Computed values

r²SCAN ΔSCF on r²SCAN+rVV10 geometries run on α-cristobalite SiO2(101) with 4.9 Si-CH3 per nm², F atom (in CHF2; bonded to C; one of 2 alike) of reacted CF2 (turned into CHF2 (with H from the slab, on C)), coverage 0.61 per nm² (remark: not checked against measurements; other products may be lower) finished: F 1s binding energy minus that of F bonded to C in gaseous CF2 = -3.65 eV, F 1s CLS in the initial-state approximation, relative to F bonded to C in isolated CF2 molecules = -2.53 eV, final-state contribution to the F 1s core-level shift relative to F bonded to C in gas-phase CF2 = -1.12 eV
PBEsol ΔSCF on r²SCAN+rVV10 geometries run on bare anatase TiO2(101), F atom (bonded to Ti of the surface; F-surface Ti 1.81 Å) of reacted NF3 (split into NO (with O from the slab, with no bond to the surface) and 3 × F (on Ti)), coverage 0.86 per nm² (remark: not checked against measurements; other products may be lower) finished: F 1s binding energy minus that of F bonded to N in gaseous NF3 = -5.30 eV
r²SCAN ΔSCF on r²SCAN+rVV10 geometries run on hydroxylated h-La2O3(0001) with 10.0 OH nm⁻², F atom (in F5W; bonded to W; F-W 1.90 Å; one of 2 alike) of the adsorbed product of the step O-H* + WF6 → O-WF5* + HF, coverage = 0.83/nm2 (remark: not checked against measurements; one of several forms of this termination; the surface is metastable, as it has a lower form; the product may have lower forms; a little less sure, as it converged slowly) finished: F 1s binding energy minus that of F bonded to W in gaseous WF6 = -5.63 eV, final-state contribution to the F 1s core-level shift relative to F bonded to W in gas-phase WF6 = -1.19 eV
PBEsol ΔSCF on r²SCAN geometries run on zircon (ZrSiO4), H–F complex (H_i–F_O), charge 0, atom: F with 1 Si at 2.12 Å, 2 Zr at 2.19 to 2.25 Å and 7 O at 2.37 to 2.74 Å, part of the defect (remark: such values missed their lab check, which had only other elements) finished: F 1s core-level shift with respect to F_O in the +1 charge state = -2.96 eV
PBEsol ΔSCF on r²SCAN+rVV10 geometries run on clean InP(110), F atom (in F5W; bonded to W; F-W 1.88 Å) of the adsorbed product of the step WF6 → WF5* + F*, coverage = 0.68/nm2 (remark: not checked against measurements; the product may have lower forms; less sure, as electrons probably drifted into a level that the hole pulls down) finished: F 1s binding energy minus that of F bonded to W in gaseous WF6 = -4.13 eV
r²SCAN ΔSCF on r²SCAN+rVV10 geometries run on clean AlN(10-10), F atom (bonded to C, and to Al of the surface) of intact adsorbed octafluorocyclobutane, coverage = 1.08/nm2 (remark: not checked against measurements; less sure, as electrons probably drifted into a level that the hole pulls down) finished: F 1s binding energy minus that of F bonded to C in gaseous C4F8 = -0.32 eV, final-state contribution to the F 1s core-level shift relative to F bonded to C in gas-phase C4F8 = -1.80 eV
HSE06 ΔSCF on r²SCAN+rVV10 geometries run on Si(100)-(2×1), with one OH and one H on each dimer, and every OH on the same side of the row, F atom (bonded to Ta; F-Ta 1.85 Å) of intact adsorbed TaF5, coverage 0.85 per nm² (remark: not checked against measurements; the surface is metastable, as it has a lower form; less sure, as electrons probably drifted into a level that the hole pulls down) finished: F 1s core-level shift vs. the mean of the 5 F atoms bonded to Ta in gas-phase TaF5 = -2.25 eV
PBEsol ΔSCF on r²SCAN+rVV10 geometries run on hydroxylated MgO(111), with 13.1 bridging OH per nm², F atom (bonded to C; accepting an H bond from O; one of 2 alike) of intact adsorbed CF2, coverage 1.09 per nm² (remark: not checked against measurements; at best metastable, as a reacted form is lower) finished: F 1s binding energy minus that of F bonded to C in gaseous CF2 = -6.53 eV
PBEsol ΔSCF on r²SCAN+rVV10 geometries run on CoSi2(111) without adsorbates, its outer trilayer consisting of one Co plane between two Si planes, F atom (bonded to Si of the surface) of reacted hexafluorobutadiene (split into C4F5 (on Co and Si) and F (on Si)), coverage = 0.91/nm2 (remark: not checked against measurements; other products may be lower) finished: E_B(F 1s) plus adsorbate-free surface work function, minus E_B of F bonded to C in gaseous C4F6 (F–C 1.35 Å) = -3.93 eV
PBEsol ΔSCF on r²SCAN+rVV10 geometries run on clean m-HfO2(001), F atom (bonded to W, and to Hf of the surface; F-W 2.15 Å, F-surface Hf 2.13 Å) of intact adsorbed WF6, coverage = 0.95/nm2 (remark: not checked against measurements; the surface is metastable, as it has a lower form; at best metastable, as a reacted form is lower; a bond of the surface opens) finished: F 1s binding energy minus that of F bonded to W in gaseous WF6 = -2.17 eV
PBEsol ΔSCF on r²SCAN geometries run on zinc-blende SiGe (space group #216), F–Sb complex (F_i–Sb_Si), an ordered alloy, charge 0, atom: F with 1 Si at 1.85 Å, part of the defect (remark: such values missed their lab check, which had only other elements; one k-point can split like atoms by about 0.3 eV) finished: F 1s core-level shift with respect to the fluorine interstitial in the -1 charge state = 0.33 eV
PBEsol ΔSCF on r²SCAN+rVV10 geometries run on TiN(111) with NH adsorbed at 100% of the lattice positions that the next N atoms would occupy, F atom (bonded to B; accepting an H bond from N; one of 3 alike) of intact adsorbed BF3, coverage = 1.08/nm2 (remark: not checked against measurements; an idealized termination) finished: F 1s binding energy shift relative to F bonded to B in gas-phase BF3 (work function of the adsorbate-free surface added) = -6.53 eV
HSE06 ΔSCF on r²SCAN geometries run on rhombohedral lanthanum aluminate (space group #167), vacancy–F complex (v_Al–F_O), charge -2, atom: F with 1 Al at 1.87 Å and 4 La at 2.53 to 2.78 Å, part of the defect (remark: such values missed their lab check, which had only other elements) finished: F 1s core-level shift with respect to F_O in the +1 charge state = -1.06 eV
PBEsol ΔSCF on r²SCAN+rVV10 geometries run on clean m-ZrO2(-111), F atom (in F4W; bonded to W; one of 2 alike) of the adsorbed product of the step WF5* → WF4* + F* (earlier: WF6 dissociates at its bond to F), coverage = 0.75/nm2 (remark: not checked against measurements; the product may have lower forms) finished: F 1s binding energy minus that of F bonded to W in gaseous WF6 = -2.70 eV
r²SCAN ΔSCF on r²SCAN+rVV10 geometries run on β-Si3N4(0001) (6.0 NH2/nm², 6.0 NH/nm²), F atom (in C5HF6O2, which has no bond to the surface; bonded to C; one of 6 alike) of reacted hexafluoroacetylacetone (enol) (split into C5HF6O2 (with no bond to the surface) and H (on N)), coverage = 0.67/nm2 (remark: not checked against measurements; other products may be lower) finished: F 1s chemical shift relative to F bonded to C in gas-phase Hhfac, mean over 6 alike atoms = -2.47 eV, initial-state part of the F 1s shift (relative to F bonded to C in gaseous Hhfac, a mean over 6 such atoms) = -1.74 eV, final-state (screening) part of the F 1s shift (relative to F bonded to C in gaseous Hhfac, a mean over 6 such atoms) = -0.73 eV
PBEsol ΔSCF on r²SCAN+rVV10 geometries run on am-Al2O3 with a surface F concentration of 7.2 at./nm², F atom (bonded to C; F-C 1.30 Å; one of 4 alike) of intact adsorbed hexafluorobutadiene, coverage = 0.90/nm2 (remark: not checked against measurements; one small patch, and a learned potential made the glass; the surface is metastable, as it has a lower form) finished: E_B(F 1s) minus E_B of F bonded to C in gaseous C4F6 (F–C 1.31 Å) = -0.02 eV
r²SCAN ΔSCF on r²SCAN+rVV10 geometries run on uncovered (0001) face of ruthenium, F atom (bonded to C; F-C 1.35 Å; one of 2 alike) of intact adsorbed hexafluorobutadiene, coverage = 0.99/nm2 (remark: not checked against measurements) finished: E_B(F 1s) plus adsorbate-free surface work function, minus E_B of F bonded to C in gaseous C4F6 (F–C 1.31 Å) = -3.73 eV, initial-state part of the F 1s shift (relative to F bonded to C in gaseous C4F6, F-C 1.31 Å, after adding the adsorbate-free surface's work function) = -0.98 eV, final-state (screening) part of the F 1s shift (relative to F bonded to C in gaseous C4F6, F-C 1.31 Å, after adding the adsorbate-free surface's work function) = -2.75 eV
PBEsol ΔSCF on r²SCAN geometries run on rutile GeO2 (space group P42/mnm), Al on Ge's site next to F on O's site, charge 0, atom: F with 1 Al at 1.94 Å, 2 Ge at 2.01 to 2.08 Å and 1 O at 2.40 Å, part of the defect (remark: such values missed their lab check, which had only other elements) finished: F 1s core-level shift with respect to F_O in the +1 charge state = -0.34 eV
RPBE ΔSCF on r²SCAN+rVV10 geometries run on uncovered (111) face of aluminum, F atom (bonded to Al of the surface) of reacted ClF3 (split into Cl (on Al) and 3 × F (on Al)), coverage = 0.91/nm2 (remark: not checked against measurements; other products may be lower) finished: ΔE_B(F 1s) + Φ(adsorbate-free surface), relative to the average over 3 F bonded to Cl in gaseous ClF3 = -4.32 eV
PBEsol ΔSCF on r²SCAN+rVV10 geometries run on bare NiAl(110), F atom (bonded to Ta, and to Al of the surface; one of 2 alike) of intact adsorbed TaF5, coverage 1.08 per nm² (remark: not checked against measurements) finished: ΔE_B(F 1s) + Φ(adsorbate-free surface), relative to the average over 5 F bonded to Ta in gaseous TaF5 = -3.19 eV
RPBE ΔSCF on r²SCAN+rVV10 geometries run on uncovered (110) face of tungsten, F atom (bonded to W, and to W of the surface; one of 3 alike) of intact adsorbed WF6, coverage = 0.88/nm2 (remark: not checked against measurements; at best metastable, as a reacted form is lower) finished: F 1s binding energy shift relative to F bonded to W in gas-phase WF6 (work function of the adsorbate-free surface added) = -3.60 eV
r²SCAN ΔSCF run on 4H-SiC (space group P63mc), F on C's site next to Ge on Si's site, 4H polytype, charge +3, on the C site with 4 Si at 1.88 to 1.90 Å and the Si site with 4 C at 1.89 to 1.90 Å, atom: F with 3 Si at 1.86 to 2.29 Å and 1 Ge at 2.36 Å, part of the defect (remark: such values missed their lab check, which had only other elements) finished: F 1s core-level shift with respect to F_C in the +1 charge state = 0.83 eV, F 1s initial-state CLS vs. F_C (q = +1) = 1.31 eV, final-state contribution to the F 1s core-level shift relative to F on the C site in charge state +1 = -0.48 eV
HSE06 ΔSCF on r²SCAN+rVV10 geometries run on fluorinated (111)-oriented bixbyite In2O3 surface with 3.4 μ-F per nm², F atom (in F5Mo; bonded to Mo, and to In of the surface; F-Mo 2.08 Å, F-surface In 2.12 Å) of reacted MoF6 (split into F5MoO (with O from the slab, on In) and F (on In)), coverage = 0.56/nm2 (remark: not checked against measurements; other products may be lower) finished: F 1s binding energy minus that of F bonded to Mo in gaseous MoF6 = -2.86 eV